Simulation summary

Within LAK + Boltzmann transport with a constant mean free path, orthorhombic Hf<sub>3</sub>As<sub>2</sub> (Pnma, no. 62) (crystal structure from r²SCAN, cell edges b, c, a in order of increasing length) (remark: the same calculation in r2SCAN missed its lab check) is found to have an apparent charge-carrier density from the modulus of the mean Hall constant at 295 K of 0.618 ×10²² cm⁻³ and a Hall mobility per nm of mean free path at 295 K of 3.11 cm² V⁻¹ s⁻¹.
orthorhombic Hf<sub>2</sub>CuGe<sub>4</sub> (Cmcm, no. 63) (r²SCAN geometry, c < a < b setting) was studied in PBEsol + Boltzmann transport with a constant mean free path (remark: the same calculation in r2SCAN missed its lab check; so anisotropic that a polycrystal's value can lie far from the mean), where its apparent charge-carrier density from the modulus of the mean Hall constant at 295 K equals 0.754 ×10²² cm⁻³ and its Hall mobility per nm of mean free path at 295 K equals 3.65 cm² V⁻¹ s⁻¹.
Within LAK + Boltzmann transport with a constant mean free path, monoclinic Co<sub>2</sub>Al<sub>9</sub> (P2<sub>1</sub>/c, no. 14) (relaxed using the r2SCAN functional, a the shortest axis and c the longest) (remark: the same calculation in r2SCAN missed its lab check; so anisotropic that a polycrystal's value can lie far from the mean) is found to have an apparent charge-carrier density from the modulus of the mean Hall constant at 295 K of 2.34 ×10²² cm⁻³ and a Hall mobility per nm of mean free path at 295 K of 0.975 cm² V⁻¹ s⁻¹.
ThMn12-type titanium dodecaberyllide (geometry optimized at the r²SCAN level) was studied in r2SCAN + Boltzmann transport with a constant mean free path (remark: this method missed its lab check; so anisotropic that a polycrystal's value can lie far from the mean), where its apparent charge-carrier density from the modulus of the mean Hall constant at 295 K equals 2.15 ×10²² cm⁻³ and its Hall mobility per nm of mean free path at 295 K equals 2.38 cm² V⁻¹ s⁻¹.
hexagonal Li<sub>5</sub>Ni<sub>3</sub>N<sub>3</sub> (P-62m, no. 189) (geometry optimized at the r²SCAN level) was studied in HSE06 + Boltzmann transport with a constant mean free path (remark: the same calculation in r2SCAN missed its lab check; so anisotropic that a polycrystal's value can lie far from the mean; numerically unsure, as it hardly conducts in one direction), where its apparent charge-carrier density from the modulus of the mean Hall constant at 295 K equals 1.36 ×10²² cm⁻³.
tetragonal La<sub>3</sub>Cu<sub>4</sub>P<sub>4</sub>O<sub>2</sub> (I4/mmm, no. 139) (geometry optimized at the r²SCAN level) was studied in PBEsol + Boltzmann transport with a constant mean free path (remark: the same calculation in r2SCAN missed its lab check; may not be converged; so anisotropic that a polycrystal's value can lie far from the mean), where its apparent charge-carrier density from the modulus of the mean Hall constant at 295 K equals 0.639 ×10²² cm⁻³ and its Hall mobility per nm of mean free path at 295 K equals 3.08 cm² V⁻¹ s⁻¹.
tetragonal ZrIn<sub>2</sub> (I4<sub>1</sub>/amd, no. 141) (geometry optimized at the r²SCAN level) was studied in r2SCAN with spin–orbit coupling + Boltzmann transport with a constant mean free path (remark: the same calculation in r2SCAN missed its lab check), where its apparent charge-carrier density from the modulus of the mean Hall constant at 295 K equals 2.31 ×10²² cm⁻³ and its Hall mobility per nm of mean free path at 295 K equals 1.07 cm² V⁻¹ s⁻¹.
orthorhombic Nb<sub>3</sub>B<sub>3</sub>C (Cmcm, no. 63) (r²SCAN geometry, c < a < b setting) was studied in r2SCAN + Boltzmann transport with a constant mean free path (remark: this method missed its lab check; so anisotropic that a polycrystal's value can lie far from the mean), where its apparent charge-carrier density from the modulus of the mean Hall constant at 295 K equals 1.61 ×10²² cm⁻³ and its Hall mobility per nm of mean free path at 295 K equals 2.33 cm² V⁻¹ s⁻¹.
rhombohedral BaCu<sub>4</sub>As<sub>2</sub> (R-3m, no. 166) (geometry optimized at the r²SCAN level) was studied in HSE06 + Boltzmann transport with a constant mean free path (remark: the same calculation in r2SCAN missed its lab check), where its apparent charge-carrier density from the modulus of the mean Hall constant at 295 K equals 0.647 ×10²² cm⁻³ and its Hall mobility per nm of mean free path at 295 K equals 2.12 cm² V⁻¹ s⁻¹.
Within r2SCAN with spin–orbit coupling + Boltzmann transport with a constant mean free path, hexagonal LaRh<sub>3</sub> (P6<sub>3</sub>/mmc, no. 194) (geometry optimized at the r²SCAN level) (remark: the same calculation in r2SCAN missed its lab check) is found to have an apparent charge-carrier density from the modulus of the mean Hall constant at 295 K of 4.43 ×10²² cm⁻³ and a Hall mobility per nm of mean free path at 295 K of 0.993 cm² V⁻¹ s⁻¹.
L12 Pd3Sn (Pm-3m) (r2SCAN structure) was studied in r2SCAN + Boltzmann transport with a constant mean free path (remark: this method missed its lab check), where its apparent charge-carrier density from the modulus of the mean Hall constant at 295 K equals 0.137 ×10²² cm⁻³ and its Hall mobility per nm of mean free path at 295 K equals 10.0 cm² V⁻¹ s⁻¹.
Within LAK + Boltzmann transport with a constant mean free path, niobium gallium carbide MAX phase (geometry optimized at the r²SCAN level) (remark: the same calculation in r2SCAN missed its lab check; so anisotropic that a polycrystal's value can lie far from the mean) is found to have an apparent charge-carrier density from the modulus of the mean Hall constant at 295 K of 16.3 ×10²² cm⁻³ and a Hall mobility per nm of mean free path at 295 K of 0.286 cm² V⁻¹ s⁻¹.
cubic Li<sub>2</sub>Ca (Fd-3m, no. 227) (geometry optimized at the r²SCAN level) was studied in LAK + Boltzmann transport with a constant mean free path (remark: the same calculation in r2SCAN missed its lab check), where its apparent charge-carrier density from the modulus of the mean Hall constant at 295 K equals 4.54 ×10²² cm⁻³ and its Hall mobility per nm of mean free path at 295 K equals 1.23 cm² V⁻¹ s⁻¹.
Within r2SCAN + Boltzmann transport with a constant mean free path, hexagonal Nb<sub>3</sub>AsTe<sub>3</sub> (P6<sub>3</sub>/m, no. 176) (geometry optimized at the r²SCAN level) (remark: this method missed its lab check; so anisotropic that a polycrystal's value can lie far from the mean) is found to have an apparent charge-carrier density from the modulus of the mean Hall constant at 295 K of 0.394 ×10²² cm⁻³ and a Hall mobility per nm of mean free path at 295 K of 3.07 cm² V⁻¹ s⁻¹.
Within r2SCAN + Boltzmann transport with a constant mean free path, orthorhombic HfAu<sub>3</sub> (Pmmn, no. 59) (DFT-r2SCAN optimised structure, a<sub>0</sub> < c<sub>0</sub> < b<sub>0</sub>) (remark: this method missed its lab check; the bands' parts of the mean Hall coefficient nearly cancel, so unequal scattering could change even its sign; so anisotropic that a polycrystal's value can lie far from the mean) is found to have an apparent charge-carrier density from the modulus of the mean Hall constant at 295 K of 44.5 ×10²² cm⁻³ and a Hall mobility per nm of mean free path at 295 K of 0.0993 cm² V⁻¹ s⁻¹.
orthorhombic ScCuSi (Pnma, no. 62) (DFT-r2SCAN optimised structure, b<sub>0</sub> < a<sub>0</sub> < c<sub>0</sub>) was studied in PBEsol + Boltzmann transport with a constant mean free path (remark: the same calculation in r2SCAN missed its lab check), where its apparent charge-carrier density from the modulus of the mean Hall constant at 295 K equals 1.33 ×10²² cm⁻³ and its Hall mobility per nm of mean free path at 295 K equals 1.57 cm² V⁻¹ s⁻¹.